Simulation summary

Task: estimate the HSE06 hybrid DFT result for CsKNa2Te2 (P4mm, tetragonal) ((110) plane strained biaxially by +2.4%, remaining dimensions unchanged).
Answer: calculated minimum vertical band gap 2.567 eV, energy difference ΔE with respect to the unstrained lattice 4.822 meV atom⁻¹ and mean in-plane stress (negative in compression) 0.781 GPa

Task: estimate the r2SCAN meta-GGA result for Al2N3Sc (P-6m2, hexagonal) (ε = +1.5% along [1-100], all other strain components zero).
Answer: calculated minimum vertical band gap 2.952 eV